Calculated properties

According to RPBE at r2SCAN's lattice, the P–vacancy complex (P_Si–V_Si) in 3C-carborundum (space group F-43m) (3C, q = 0, Cs symmetry) (remark: the ground state's spin is unsure) has a bond length P-C (the shortest at the defect) of 1.760 Å.